- amorphous HfO₂ with 6.7 OH/nm², Si2H6 adsorbed, supercell area of 1.19 nm²: transition-state theory on optB88-vdW//r2SCAN+rVV10 (remark: not checked against measurements; one patch of a glass that a learned potential made) Arrhenius Ea for molecular desorption at 250 °C 0.57 eV, log10 of the molecular desorption rate constant in s⁻¹ at 150 °C 8.4, log10 of the molecular desorption rate constant in s⁻¹ at 250 °C 9.7, log10 of the molecular desorption rate constant in s⁻¹ at 350 °C 10.6, log10 of the molecular desorption rate constant in s⁻¹ at 450 °C 11.2
- amorphous SiO₂ with 4.1 Si-CH₃ groups/nm², bis(ethylbenzene)molybdenum adsorbed, supercell area of 1.45 nm²: transition-state theory on ωB97M-V//r2SCAN+rVV10 (remark: not checked against measurements; one patch of a glass that a learned potential made; the slab may have a lower form) Arrhenius Ea for molecular desorption at 250 °C 0.73 eV, log10 of the molecular desorption rate constant in s⁻¹ at 150 °C 9.2, log10 of the molecular desorption rate constant in s⁻¹ at 250 °C 10.9, log10 of the molecular desorption rate constant in s⁻¹ at 350 °C 12.0, log10 of the molecular desorption rate constant in s⁻¹ at 450 °C 12.8
- bare W(110), WCl5 adsorbed on a full inhibitor layer of butanethiol (bound by BuSH → C4H9S* + ½ H2; 6.1 per nm²), 1.48 nm² cell: transition-state theory on rev-vdW-DF2//r2SCAN+rVV10 (remark: not checked against measurements; the adsorbed precursor is ionized, so this holds only at about one per cell; with estimated vibrations) Arrhenius Ea for molecular desorption at 400 °C 0.85 eV, log10 of the molecular desorption rate constant in s⁻¹ at 250 °C 8.7, log10 of the molecular desorption rate constant in s⁻¹ at 400 °C 10.6, log10 of the molecular desorption rate constant in s⁻¹ at 550 °C 11.7
- Mo(110), with half a layer of O in threefold hollows (2×1), MoO2Cl2 adsorbed on a full inhibitor layer of aniline (bound by aniline → C6H6N* + ½ H2; 3.9 per nm²), less one molecule per cell,, 1.82 nm² cell: transition-state theory on rev-vdW-DF2//r2SCAN+rVV10 (remark: not checked against measurements; with estimated vibrations) Arrhenius Ea for molecular desorption at 400 °C 1.54 eV, log10 of the molecular desorption rate constant in s⁻¹ at 250 °C 3.0, log10 of the molecular desorption rate constant in s⁻¹ at 400 °C 6.3, log10 of the molecular desorption rate constant in s⁻¹ at 550 °C 8.4
- Ru(0001) surface covered by a quarter monolayer of oxygen on hcp sites in a (2×2) pattern, tetrakis(tert-butoxo)hafnium adsorbed, supercell area of 1.76 nm²: transition-state theory on optB88-vdW//r2SCAN+rVV10 (remark: not checked against measurements; includes a rearrangement of the surface) Arrhenius Ea for molecular desorption at 250 °C 1.81 eV, log10 of the molecular desorption rate constant in s⁻¹ at 150 °C 2.3, log10 of the molecular desorption rate constant in s⁻¹ at 250 °C 6.5, log10 of the molecular desorption rate constant in s⁻¹ at 350 °C 9.2, log10 of the molecular desorption rate constant in s⁻¹ at 450 °C 11.2
- pristine TiN(100), MoCl5 adsorbed on a full inhibitor layer of butylamine (bound by BuNH2 → C4H10N* + ½ H2; 5.6 per nm²), less one molecule per cell,, supercell area of 1.78 nm²: transition-state theory on optB88-vdW//r2SCAN+rVV10 (remark: not checked against measurements; with estimated vibrations) Arrhenius Ea for molecular desorption at 400 °C 2.77 eV, log10 of the molecular desorption rate constant in s⁻¹ at 250 °C -7.5, log10 of the molecular desorption rate constant in s⁻¹ at 400 °C -1.5, log10 of the molecular desorption rate constant in s⁻¹ at 550 °C 2.3
- amorphous Ta2O5 with 4.7 OH per nm², carrying the product of O-H* + Ru(acac)2(CO)2 → O-Ru(acac)(CO)2* + Hacac, H2 adsorbed, 1.27 nm² cell: transition-state theory on optB88-vdW//r2SCAN+rVV10 (remark: not checked against measurements; one patch of a glass that a learned potential made; the precursor's own reaction is doubtful; the reference surface relaxed to a lower form; the slab has a lower form) Arrhenius Ea for molecular desorption at 250 °C 0.02 eV, log10 of the molecular desorption rate constant in s⁻¹ at 150 °C 12.1, log10 of the molecular desorption rate constant in s⁻¹ at 250 °C 12.2, log10 of the molecular desorption rate constant in s⁻¹ at 350 °C 12.2, log10 of the molecular desorption rate constant in s⁻¹ at 450 °C 12.2
- bare Cu(110), tricarbonyl(trimethylenemethane)ruthenium adsorbed on a full inhibitor layer of (dimethylamino)trimethylsilane (bound by SiMe3(NMe2) → SiC5H14N* + ½ H2; 1.9 per nm²), less one molecule per cell,, 1.08 nm² cell: transition-state theory on r2SCAN+rVV10 (remark: not checked against measurements; with estimated vibrations) Arrhenius Ea for molecular desorption at 250 °C 2.24 eV, log10(A_des / s⁻¹) for molecular desorption at 250 °C 18.1, log10 of the molecular desorption rate constant in s⁻¹ at 150 °C -8.6, log10 of the molecular desorption rate constant in s⁻¹ at 250 °C -3.5, log10 of the molecular desorption rate constant in s⁻¹ at 350 °C 0.0